First-principles data

[PET-OMat-S (machine-learned potential)] MgCu2-type ScFe2: bulk modulus = 89 GPa
[PBE+D3(BJ)] Mo4S4SeTe3 (space group P3m1), +1.5% shear strain between [11-20] and [1-100]: energy relative to the unstrained cell = 1.024 meV/atom, shear stress = 1.106 GPa
[PET-OMat-S (machine-learned potential)] Rb2PbSnIBr5 (space group #47): formation energy = -1.3 eV/atom
[PET-OMat-S (machine-learned potential)] YFeS3 (space group #221): formation energy = -0.8 eV/atom
[PBE] L10 CuNi, +3% uniaxial strain along [100]: energy relative to the unstrained cell = 4.777 meV/atom, uniaxial stress, positive in tension = 3.754 GPa
[r2SCAN+rVV10] NbSi2C3 (space group P3m1): density = 4.704 g/cm³, mean distance to the nearest neighbour = 1.851 Å, lattice constant a = 2.868 Å, lattice constant c = 9.172 Å, mean distance from the Nb site to its first shell of neighbours = 2.232 Å
[r2SCAN+D3(BJ)] TiSn3Se8 (space group #12), +2% biaxial strain in the (100) plane, other dimensions held: mean distance to the nearest neighbour = 2.675 Å, shortest distance from Sn to its first shell of neighbours = 2.714 Å, longest distance from Sn to its first shell of neighbours = 2.765 Å
[PBE] Mg3CdZn2Se6 (space group #156): volume = 26 Å³/atom
[PBEsol] germanium monosulfide, nanosheet: computed smallest direct gap = 1.867 eV
[MS2] LuFe2B2C (space group #139): computed band gap = 0.0 eV
[LDA] Ti4C3N (space group #221), +1.5% uniaxial strain along [001]: density of states within about 0.2 eV of the Fermi level = 0.218 states/eV per atom, energy relative to the unstrained cell = 3.577 meV/atom, uniaxial stress, positive in tension = 7.868 GPa
[PBE] PtPd2NiSi4 (space group #6): density of states within about 0.2 eV of the Fermi level = 0.302 states/eV per atom
[r2SCAN+D3(BJ)] In8Te3Se3S2 (space group #6): computed band gap = 0.6 eV
[r2SCAN+D4] MgCd2SeTe2 (space group #8), +3% uniaxial strain along [010], other dimensions held: computed smallest direct gap = 1.509 eV
[PBE+D3] BiSb3Te6, nanosheet: ionization energy = 4.5 eV
[revPBE] CoFe (space group Cmmm): net magnetic moment = 2.2 μB/atom; vs experiment: CoFe (Pm-3m): saturation moment per atom 2.5 μB (0 K)
[r2SCAN+D3(BJ)-ATM] Ba4CaZr5O15 (space group #65), +2% uniaxial strain along [001]: computed smallest direct gap = 3.769 eV
[PET-OMat-S (machine-learned potential)] YInGaP3 (space group C2/m) (remark: without LO-TO splitting): highest zone-center phonon frequency = 319 cm-1
[PET-OMat-S (machine-learned potential)] hcp Ag (space group P63/mmc): bulk modulus = 87 GPa; vs experiment: Ag (phase not stated): bulk modulus 103.6 GPa (293 K, cubic, from single-crystal elastic constants)
[HSE06@PBE] InAlO3 (space group #155), -0.8% biaxial strain in the (11-20) plane: computed smallest direct gap = 4.555 eV
[optB88-vdW] PtCu6 (space group #166), -2% biaxial strain in the (0001) plane: density of states within about 0.2 eV of the Fermi level = 0.310 states/eV per atom
[PBE] Ru3Rh2Al5 (space group #123), -2% biaxial strain in the (100) plane (remark: doubtful: it includes the strain energy of another functional's geometry): energy relative to the unstrained cell = 26.51 meV/atom
[PBE+D3] Bi6S2Se3Te4 (space group #8): volume = 31 Å³/atom
[PBEsol] C15 Laves phase BaPd2 (space group #227) (remark: doubtful): density of states within about 0.2 eV of the Fermi level = 0.234 states/eV per atom